Calculated properties

Compound; Symmetry; System; Functional; Remark; Φ [eV]
Pd2Al3; P-3m1; unsupported Ø 0.64 nm nanowire with [10-10] axial orientation, made, Al9Pd6 per period, 15 atoms in total; PBEsol on rescaled r²SCAN geometries; "this method missed its lab check on elements' work functions; partly reconstructed from the ideal cut"; 4.28